With r2SCAN, we obtain for Ni4Ga3Si (R3) (slab: large) (remark: −0.74 eV on another face) an adsorption energy of H less that of CH3 by r2SCAN of -1.02 eV.